| compound | symmetry | case | functional | remark | result |
|---|---|---|---|---|---|
| Ag1 Al2 Co2 | R3̄m | - | EAM (force field) | doubtful: it relaxed to a cell whose proportions differ from the given one's by over 8% | modulus of rigidity (Hill average) 40.70 GPa; Hill Young's modulus E_H 109.3 GPa; elastic modulus C11 195.0 GPa; elastic modulus C12 95.73 GPa; elastic modulus C13 77.75 GPa; elastic modulus C33 157.1 GPa |
| Co1 Mn1 Pt2 | Pmmm | - | DFT-PBE | - | a-axis length 2.747 Å; lattice constant b 3.711 Å; c-axis lattice parameter 5.480 Å; mass density 14.98 g/cc; avg. NN distance r_NN 2.679 Å |
| ordered Ga₀.₂₅Al₀.₇₅N | P4̄3m | - | MS2 | - | atomic volume 10.6 A^3/atom |
| AgCuIn | Imma | - | PW91 | - | ΔE_f 0.07 eV/atom |
| zirconium nitride (ZrN) | P6₃/mmc | +1.5% strain applied along the [112̄0] axis | CHGNet 0.3.0 (machine-learned potential) | - | strain energy per atom 1.348 meV/atom; σ_uniaxial (tensile > 0) 2.293 GPa |
| Co3 Cu3 Sn2 | Pmm2 | under uniaxial strain of +2.4% in the [100] direction, other dimensions fixed | DFT-PBE | - | DOS within ~0.2 eV of E_F 0.947 states/eV per atom; spin polarization P close to the Fermi level -49.67 %; maximum local spin moment 1.139 μB |
| Li2 O6 Ta1 V1 | R3 | - | DFT-PBEsol | - | hole conductivity effective mass (directional harmonic mean) 1.829 m_0 |
| B2 ruthenium monosilicide | - | - | SCAN | - | atomic volume 12.1 A^3/atom |